Calculated properties

We ran ωB97X-D3(BJ) on the product complex of the gas-phase ligand exchange Rh(CH2CHCH2)3 + TiCl4 → Rh(CH2CHCH2)2Cl + Ti(CH2CHCH2)Cl3 (singlet) and found that its d(Rh–C) for the bond broken by the reaction is 4.45 Å, its Rh-C MBO (bond broken on reaction) is 0.00, its d(Ti–Cl) for the bond broken by the reaction is 2.45 Å, its Ti-Cl MBO (bond broken on reaction) is 0.62, its Rh–Cl separation for the bond created by the reaction is 2.46 Å and its Mayer bond order (MBO) of the Rh–Cl bond created during the reaction is 0.44.
When Nb-doped Ta(110) (one substitutional dopant, site 2.2 Å below the surface) is calculated with RPBE on rescaled rev-vdW-DF2 geometries (remark: the same calculation in rev-vdW-DF2 missed its lab check on pure metals), the Nb-for-Ta substitution energy vs. solid niobium and tantalum is 0.00 eV and the E_seg (vs. equivalent site 4.6 Å deep, negative when this site is preferred) is 0.01 eV.
When C on In's site in zinc-blende InP (space group F-43m) (charge -1, C relaxed off the site, no free-carrier scattering, 1e20 defects/cm³) is calculated with HSE06 (partly with r²SCAN force constants) + T-matrix and Boltzmann transport (remark: the same calculation in r2SCAN missed its lab check on dopants that give free carriers; rough, as its electronic state depends on the k-points), the mean phonon-defect scattering rate at 0.5 THz (mass perturbation only) is 0.035 ns⁻¹, the mean phonon-defect scattering rate at 1 THz (mass perturbation only) is 0.59 ns⁻¹, the mean phonon-defect scattering rate at 1.5 THz (mass perturbation only) is 3.5 ns⁻¹, the mean phonon-defect scattering rate at 2 THz (mass perturbation only) is 14 ns⁻¹ and the mean phonon-defect scattering rate at 3 THz (mass perturbation only) is 73 ns⁻¹.
We ran r²SCAN-D4//ωB97X-D3(BJ) on the ligand-exchange pathway from RuH₃(O)F + SiH₄ to RuH₄(O) + SiH₃F in the gas phase (remark: not checked against measurements; a species has a lower, rearranged form) and found that its ΔH_rxn at 298 K is -132.0 kJ/mol.
We ran DFT-r2SCAN on an O atom (bonded to 2 In and 2 Ga; 2.72 Å from the defect) at an O vacancy with one H 3.2 Å away (charge -1; as H on metal; the missing O was bonded to 1 In, 1 Ga and 2 Zn; the metals nearest to the vacant site are Ga at 1.5 Å, In at 1.9 Å, Zn at 2.2 Å, In at 3.0 Å and In at 3.6 Å) in amorphous 2:1:2 indium-gallium-zinc oxide (remark: not checked against measurements; a learned potential made the glass; metals trap two of the electrons, and in HSE06 such forms are almost never as stable as charge +1; without the cell's charged background, about 0.2 eV higher per unit of positive charge; with the core hole its sign may differ) and found that its initial-state O 1s binding energy relative to the average for oxygen in the defect-free film is 0.13 eV and its defect-induced initial-state shift in the O 1s binding energy of the same atom is 0.04 eV.
When a Cl atom (in CH3AlClO3; bonded to Al; accepting an H bond from O) of the adsorbed product of the step O-AlMeCl* + O3 → O-AlCl(CH2-OOOH)* (earlier: AlMe2Cl monomer binds at O-H and loses Me as CH4) on (101) surface of α-cristobalite SiO₂ with a single-silanol density of 4.9 nm⁻² (adsorption density 0.61 nm⁻²) is calculated with HSE06 ΔSCF on r²SCAN+rVV10 geometries (remark: its lab check passed, but had no case like this; the product may have lower forms), the Cl 2p3/2 BE (vs. E_vac of the adsorbate-free surface, one-point calibration to experiment) is 204.91 eV.
When the ligand transfer F* + HBr → Br* + HF, which hands Br to a top Zr atom (originally bonded to 5 F and 3 O) on fluorinated m-ZrO₂(1̄11) with 18.0 F/nm² (A = 1.33 nm² per surface cell) is calculated with HSE06-D3(BJ)//r²SCAN+rVV10 (remark: not checked against measurements; the ligand ends on another atom; the starting site has a lower form; the surface is metastable, as it has a lower form), the ΔE_rxn from the most strongly bound state found to the separated products is 0.73 eV.
We ran harmonic transition-state theory on rev-vdW-DF2 on the N₂H₄* → 2 NH₂* step on the Ir(111) surface at an EtCp precoverage of 1.9 per nm² (lateral cell area: 1.61 nm²) (remark: this method missed its lab check on clean surfaces' barriers) and found that its log10 of the forward rate constant in s⁻¹ at 200 °C is 8.7, its log10 of the forward rate constant in s⁻¹ at 300 °C is 9.2, its log10 of the forward rate constant in s⁻¹ at 400 °C is 9.7 and its log10 of the reverse reaction rate per site in s⁻¹ at unit coverages and 300 °C is 1.6.
When the reaction O-InMe(dmp)* + H2O → O-In(OH)(dmp)* + CH4 (co-reactant's ligand exchange; following O-H* + InMe2(dmp) → O-InMe(dmp)* + CH4; the grafted In is bonded to two OH of the surface; dmp = 3-dimethylaminopropyl) on hydroxylated (010) surface of β-Ga₂O₃ with terminal and bridging OH densities of 5.8 and 5.8 nm⁻², respectively (lateral cell area of 1.37 nm²) is calculated with r²SCAN+rVV10, the q_Bader of the reacting In atom at the TS is 1.69 e and the q_Bader of the reacting C atom at the TS is -0.41 e.
When a Pt-on-Ga substitution (Pt_Ga) in GaAl₃P₄ (space group P4̄3m) (atomically ordered alloy) is calculated with DFT-r2SCAN, the nearest-neighbor Pt-P distance (charge state +2) is 2.33 Å, the Pt displacement from the ideal lattice site, charge state +2 is 0.05 Å, the nearest-neighbor Pt-P distance (charge state -2) is 2.36 Å and the Pt displacement from the ideal lattice site, charge state -2 is 0.01 Å.
We ran DFT-HSE06 on C on N's site with added H near the interface of Si3N4 on the polar faces of GaN (depth 1.4 Å in the GaN, Ga-polar (0001) face against Si₃N₄, interface 1) (remark: one site in one model; shallow levels aren't counted; its depth differs with its charge) and found that its charge state stable throughout the band gap of GaN is 0.00 e.
When S substituting for Si at the tetragonal MoSi₂(110)/N-terminated WC-type TaN(0001) coincidence interface (solute replacing Si, d = 1.1 Å from the interface plane, solute density 1/0.71 nm⁻², coincidence cell 4:9, twist 0.1°, ε(TaN) = 2.8%, 2.5%) is calculated with DFT-r2SCAN (remark: not checked against measurements; an idealized interface, with no sites tried inside the TaN; the solute relaxes over 1 Å off that site), the energy change on moving the solute from a substitutional site in bulk MoSi₂ to the segregation site is -0.88 eV.